Calculated properties

Calculations on the reaction [C4H9S]* + AlEt3 → Et* + [C4H9S]AlEt2 (AlEt3 = triethylaluminium) at a full inhibitor layer of butanethiol (bound by BuSH → C4H9S* + ½ H2; 6.1 per nm²) on Cu(111) (clean surface) (at a gas pressure of 10 Pa, in a 1.48 nm² simulation cell) with transition-state theory on rev-vdW-DF2//r²SCAN+rVV10 (remark: not checked against measurements; a higher saddle may lie on the way; a surface atom is drawn up, over an unknown barrier; an inhibitor lifts off the surface, over an unknown barrier; an unconfirmed saddle; with estimated vibrations) yield a log10 of net reaction events per site per second at 150 °C, disregarding competing reactions of -18.2, a log10 of net reaction events per site per second at 250 °C, disregarding competing reactions of -15.0 and a log10 of net reaction events per site per second at 350 °C, disregarding competing reactions of -12.7.

With rev-vdW-DF2//r²SCAN+rVV10, we obtain for the reaction [C2H5O]* + Mo(cht)(CO)3 → [C2H5O]Mo(cht)(CO)2* + CO (Mo(cht)(CO)3 = tricarbonyl(cycloheptatriene)molybdenum) at a full inhibitor layer of ethanol (bound by EtOH → C2H5O* + ½ H2; 6.7 per nm²) on clean (100)-oriented TiN surface (1.78 nm² supercell) (remark: not checked against measurements; from a constrained structure, not a true saddle) an energy of the transition state with respect to the separated reactants of 4.63 eV.

Calculations on the reaction O-H* + SiHCl3 → O-SiHCl2* + HCl on amorphous Al2O3 with 7.2 OH per 100 Å² of surface (at a gas pressure of 10 Pa, in a 1.11 nm² simulation cell) with transition-state theory on optB88-vdW//r²SCAN+rVV10 (remark: r2SCAN+rVV10 missed its lab check on sticking probabilities; a lower path may exist; an adduct forms first, over the path's highest saddle; includes a surface proton's move; one patch of a glass that a learned potential made; other bonds change too; the slab has a lower form) yield a decadic logarithm of the rate coefficient in s⁻¹ for reaction out of the adsorbed state at 250 °C of 11.6.

Calculations on the reaction O-H* + MoCl5 → O-MoCl4* + HCl at a full inhibitor layer of (dimethylamino)trimethylsilane (bound by SiMe3(NMe2) + H* → SiC3H9* + C2H7N; 3.1 per nm²), less one molecule per cell, on OH-terminated monoclinic HfO2(-111) (2.3 terminal and 2.3 bridging OH nm⁻²) (at a gas pressure of 10 Pa, in a 1.31 nm² simulation cell) with transition-state theory on HSE06-D3(BJ)//r²SCAN+rVV10 (remark: not checked against measurements; from a constrained structure, not a true saddle; the reference layer relaxed to a lower form; with estimated vibrations) yield an Arrhenius activation energy of the surface reaction starting from the adsorbed state at 400 °C of 0.60 eV, a decadic logarithm of the rate coefficient in s⁻¹ for reaction out of the adsorbed state at 400 °C of 10.5 and a log10 of the reaction probability at 400 °C of 0.0.

Calculations on bis(1-dimethylamino-2-propoxo)copper adsorbed on a full inhibitor layer of (dimethylamino)trimethylsilane (bound by SiMe3(NMe2) + H* → SiC3H9* + C2H7N; 0.7 per nm²) on SiOCH model surface of methylated a-SiO2 (2.8 Si-CH3/nm², 1.4 OH/nm²) (1.45 nm² supercell) with transition-state theory on rev-vdW-DF2//r²SCAN+rVV10 (remark: not checked against measurements; one patch of a glass that a learned potential made; the slab may have a lower form; with estimated vibrations) yield an Arrhenius desorption activation energy of the intact molecule at 250 °C of 0.68 eV, a lg(k_des/s⁻¹), molecular desorption, T = 150 °C of 11.0 and a lg(k_des/s⁻¹), molecular desorption, T = 250 °C of 12.5.

Calculations on the reaction Ru(tmm)(CO)3 → C7H5O3Ru* + H* (by C-H scission; Ru(tmm)(CO)3 = tricarbonyl(trimethylenemethane)ruthenium) at a full inhibitor layer of (3-aminopropyl)triethoxysilane (bound by APTES → SiC9H22NO3* + ½ H2; 1.3 per nm²) on Ru(0001) (clean surface) (at a gas pressure of 10 Pa, in a 1.57 nm² simulation cell) with transition-state theory on rev-vdW-DF2//r²SCAN+rVV10 (remark: not checked against measurements; with estimated vibrations) yield an Arrhenius activation energy of the surface reaction starting from the adsorbed state at 250 °C of 0.42 eV, a decadic logarithm of the rate coefficient in s⁻¹ for reaction out of the adsorbed state at 250 °C of 8.4, a log10 of the reverse rate constant in s⁻¹ at 250 °C of 6.1 and a log10 of the reaction probability at 250 °C of -5.7.

With transition-state theory on r²SCAN+rVV10, we obtain for the reaction Ru(C5H5)(CO)2* + H2 → RuH(CO)2* + CpH on β-Si3N4(0001) with 6.0 OH and 6.0 NH per nm², carrying the product of O-H* + RuCpEt(CO)2 → O-Ru(C5H5)(CO)2* + C2H6 (at a gas pressure of 10 Pa, in a 1.50 nm² simulation cell) (remark: not checked against measurements; a lower path may exist; the slab has a lower form; with estimated vibrations) a log10 of net reaction events per site per second at 150 °C, disregarding competing reactions of -17.8, a log10 of net reaction events per site per second at 250 °C, disregarding competing reactions of -13.7, a log10 of net reaction events per site per second at 350 °C, disregarding competing reactions of -11.0 and a log10 of net reaction events per site per second at 450 °C, disregarding competing reactions of -8.9.

Calculations on bis(ethylcyclopentadienyl)ruthenium adsorbed on a full inhibitor layer of butanethiol (bound by BuSH → C4H9S* + ½ H2; 6.1 per nm²), less one molecule per cell, on W(110) (clean surface) (at a gas pressure of 10 Pa, in a 1.48 nm² simulation cell) with transition-state theory on rev-vdW-DF2//r²SCAN+rVV10 (remark: not checked against measurements; the reference layer relaxed to a lower form; with estimated vibrations) yield a log10 θ_eq of the intact molecule at 250 °C, neglecting reactions of -10.1.

Calculations on the reaction MoF6 → MoF5* + F* at a full inhibitor layer of 3-hexyne (bound by hexyne → C6H9* + ½ H2; 3.3 per nm²) on Mo(110) (clean surface) (1.54 nm² supercell) with r²SCAN+rVV10 yield a Bader net atomic charge of the reacting F at the saddle point of -0.73 e.

Calculations on tricarbonyl(trimethylenemethane)ruthenium adsorbed on a full inhibitor layer of (dimethylamino)trimethylsilane (bound by SiMe3(NMe2) → SiC5H14N* + ½ H2; 2.0 per nm²) on Rh(111) (clean surface) (0.99 nm² supercell) with r²SCAN+rVV10 (remark: r2SCAN+rVV10's magnetism here may be an artefact) yield a d_min(O_molecule–H_inhibitor) of 2.54 Å, a height of the precursor Ru atom above the topmost heavy atom of the undisturbed layer of 1.2 Å and a net molecular charge in the adsorbed state (Bader partitioning) of -0.04 e.

With transition-state theory on HSE06-D3(BJ)//r²SCAN+rVV10, we obtain for the reaction Ru(acac)2(CO)2 → RuC12H14O6* (in which the surface's Si-Si bond parts; Ru(acac)2(CO)2 = bis(acetylacetonato)dicarbonylruthenium) on Si(100)-(2×1):H with one H per dimer atom (at a gas pressure of 10 Pa, in a 2.36 nm² simulation cell) (remark: r2SCAN+rVV10 missed its lab check on sticking probabilities; with estimated vibrations) a log10 of net reaction events per site per second at 150 °C, disregarding competing reactions of -23.0, a log10 of net reaction events per site per second at 250 °C, disregarding competing reactions of -19.0, a log10 of net reaction events per site per second at 350 °C, disregarding competing reactions of -16.2 and a log10 of net reaction events per site per second at 450 °C, disregarding competing reactions of -14.3.